crystal; space group; functional; remark; theoretical band gap [eV]
trigonal cesium lithium thorium bromide CsLiThBr₆; P3̄1c; HSE06; -; 5.62
monoclinic CrSiO₃; C2/c; r²SCAN+U; -; 0.95
trigonal Ni-Rh-Sn compound NiRhSn₂; P3̄m1; r2SCAN; -; 0.00
BaRhAuBi2; P21/m; HSE06; -; 0.00
rhombohedral cerium praseodymium nitride Ce₃Pr₅N₈; R3̄m; HSE06; 4f levels left out; 0.00
orthorhombic Sr₆Ca₂MnFe₇O₂₄; Cmm2; HSE06; -; 0.00
tetragonal strontium iridium palladium germanide Sr₂Ir₃PdGe₄; P4̄m2; r2SCAN; -; 0.00
monoclinic zirconium titanium nitride ZrTiN; C2/m; r2SCAN; -; 0.00
monoclinic cesium strontium bromide Cs₂Sr₃Br₈; C2/m; HSE06; -; 5.68
orthorhombic yttrium vanadium oxide Y₃VO₆; Cmc2₁; HSE06; -; 3.18
tetragonal Li₂TeO₄ (lithium tellurate); P4₁22; GW (G0W0@r²SCAN); -; 5.56
K3Ca2PaSe6; C2/m; r²SCAN+rVV10; -; 2.08
orthorhombic sodium strontium bromide Na₂SrBr₄; Imma; r²SCAN+rVV10; -; 4.87
triclinic C₁₄H₁₅N₃OS₂; P1̄; HSE06; -; 3.74
cubic magnesium ruthenium germanide MgRu₂Ge; Fm3̄m; HSE06; -; 0.00
rhombohedral Pd-Pt-Bi compound Pd₂PtBi₂; R3̄m; HSE06; -; 0.00
monoclinic sodium bismuth mercury oxide Na₃BiHg₂O₆; C2/m; HSE06; -; 1.37
monoclinic tantalum niobium indium carbide Ta₄Nb₂In₃C₃; C2/c; r2SCAN; -; 0.00
monoclinic BiSb₇Te₁₂; C2/m; HSE06; -; 0.48
monoclinic sodium manganese palladium oxide Na₂Mn₂PdO₆; C2/m; HSE06; -; 2.56
hexagonal Ra₃Co(CN)₃; P6₃/m; r2SCAN; -; 0.67
tetragonal lanthanum nickel antimonide LaNiSb₂; P4/nmm; r2SCAN; -; 0.00
tetragonal strontium lanthanum palladium germanide SrLaPd₅Ge₂; P4/mmm; r2SCAN; -; 0.00
cubic Nb-W-Mo compound NbWMo₂; Fm3̄m; r2SCAN; -; 0.00